* Fe5Pt4 [I4/mmm]: r2SCAN site-resolved magnetic moment (Pt) 0.37 Bohr magnetons
* Na4Cd3PaO8 [R-3m]: r2SCAN site-resolved magnetic moment (Cd) 0.04 Bohr magnetons
* YbMnCoGe2 [I-4m2]: r2SCAN site-resolved magnetic moment (Yb) -0.14 Bohr magnetons, site-resolved magnetic moment (Mn) 3.29 Bohr magnetons, site-resolved magnetic moment (Co) -0.95 Bohr magnetons, site-resolved magnetic moment (Ge) -0.05 Bohr magnetons
* Fe3CrV2(PO4)6 [P1]: r2SCAN+U site-resolved magnetic moment (Cr) -2.36 Bohr magnetons
* RbCoRu2O8 [C2/m]: r2SCAN+U site-resolved magnetic moment (Co) 2.51 Bohr magnetons, site-resolved magnetic moment (Ru) -0.56 Bohr magnetons
* NiRuIr3 [P21/m]: r2SCAN site-resolved magnetic moment (Ni) 0.55 Bohr magnetons, site-resolved magnetic moment (Ru) 0.36 Bohr magnetons
* RbPuGe2Cl8 [P-1]: r2SCAN+rVV10 site-resolved magnetic moment (Pu) 4.69 Bohr magnetons
* Fe2CoRh [P4/mmm]: r2SCAN site-resolved magnetic moment (Fe) 3.28 Bohr magnetons, site-resolved magnetic moment (Co) 2.01 Bohr magnetons, site-resolved magnetic moment (Rh) 1.04 Bohr magnetons